When KTi₂VO₆ (P1̄, #2) is calculated with r2SCAN+rVV10, the computed band gap is 0.66 eV. We ran r2SCAN+U on clinopyroxene NaFeGe₂O₆ and found that its computed band gap is 3.07 eV.